First-principles data

Y$_{4}$PO$_{4}$Cl (C2/m, #12) was studied in SevenNet-l3i5 (machine-learned potential), where its minimum optical phonon frequency ω$_{min}$ at the Γ point (imaginary modes negative) equals 36.74 cm^-1. BaPbSn$_{2}$O$_{6}$ (Amm2, #38) was studied in MACE-MPA-0 (machine-learned potential), where its minimum optical phonon frequency ω$_{min}$ at the Γ point (imaginary modes negative) equals 35.17 cm^-1. Within PET-OMat-S (machine-learned potential), GdNi$_{2}$Si$_{3}$ (P6/mmm, #191) is found to have a minimum optical phonon frequency ω$_{min}$ at the Γ point (imaginary modes negative) of 120.2 cm^-1. B$_{6}$N$_{5}$Sb (R32, #155) was studied in GFN1-xTB (tight binding) (remark: doubtful: it relaxed to a cell whose proportions differ from the given one's by over 8%), where its minimum optical phonon frequency ω$_{min}$ at the Γ point (imaginary modes negative) equals -229.4 cm^-1. ZnSe (P63mc) (on the lattice of ZnS) was studied in DFT-r2SCAN, where its minimum optical phonon frequency ω$_{min}$ at the Γ point (imaginary modes negative) equals 34.92 cm^-1. Within EAM (force field), CoPd$_{2}$Fe (P4/mmm, #123) is found to have a minimum optical phonon frequency ω$_{min}$ at the Γ point (imaginary modes negative) of 135.9 cm^-1. AlSn (P-6m2) (-1.5% uniaxial strain along [0001]) was studied in DFT (LDA), where its minimum optical phonon frequency ω$_{min}$ at the Γ point (imaginary modes negative) equals 132.5 cm^-1. half-Heusler ThPtSn was studied in DFT-r2SCAN, where its minimum optical phonon frequency ω$_{min}$ at the Γ point (imaginary modes negative) equals 108.2 cm^-1. CSi$_{3}$ (P3m1, #156) was studied in GFN1-xTB (tight binding), where its minimum optical phonon frequency ω$_{min}$ at the Γ point (imaginary modes negative) equals 126.0 cm^-1. Within DFT-PBEsol, K$_{5}$CuSb$_{2}$ (R-3m, #166) (under biaxial strain of +2.4% in the (0001) plane, other dimensions fixed) is found to have a minimum optical phonon frequency ω$_{min}$ at the Γ point (imaginary modes negative) of 33.17 cm^-1. RuIr$_{2}$Ni (P3m1, #156) was studied in MACE-MPA-0 (machine-learned potential), where its minimum optical phonon frequency ω$_{min}$ at the Γ point (imaginary modes negative) equals 84.38 cm^-1. HfNbC2 (P4/mmm) (+3% biaxial strain in the (001) plane) was studied in DFT-PBE, where its minimum optical phonon frequency ω$_{min}$ at the Γ point (imaginary modes negative) equals 167.9 cm^-1. 3R-MoS$_{2}$ was studied in rVV10, where its minimum optical phonon frequency ω$_{min}$ at the Γ point (imaginary modes negative) equals 269.5 cm^-1. CsCl-type MgSc (-2% [110] uniaxial strain) was studied in DFT (LDA), where its minimum optical phonon frequency ω$_{min}$ at the Γ point (imaginary modes negative) equals 272.9 cm^-1. L12 LuAl$_{3}$ ((001) biaxial strain, ε = -1%) was studied in DFT-PBE, where its minimum optical phonon frequency ω$_{min}$ at the Γ point (imaginary modes negative) equals 155.8 cm^-1. Within DFT-PBEsol, ordered Sn$_{0.125}$Si$_{0.875}$C (P3m1, #156) is found to have a minimum optical phonon frequency ω$_{min}$ at the Γ point (imaginary modes negative) of 77.40 cm^-1, an average ε$_{∞}$ of 7.548, a direction-averaged n(0) of 2.747 and a linear birefringence (e-ray index minus o-ray index) of 0.092.